Simulation summary

When Br6 Hf1 Se2 Zn3 (P2<sub>1</sub>/c, #14) is calculated with PET-OMat-S (machine-learned potential) (remark: without LO-TO splitting), the highest phonon wavenumber at q = 0 (without LO–TO splitting) is 267 cm^-1.

We ran WC on Pt1 Ta1 (Pm-3m, #221) (remark: without LO-TO splitting) and found that its highest phonon wavenumber at q = 0 (without LO–TO splitting) is 34 cm^-1.